DFT results

Experiment gives ZrO2 (phase not stated) an electron affinity of 2.07 eV. At the DFT-PBEsol level, the (100) surface of ZrO2 in Pca21 (8.0 Å film) shows an E_vac − E_CBM of 3.47 eV.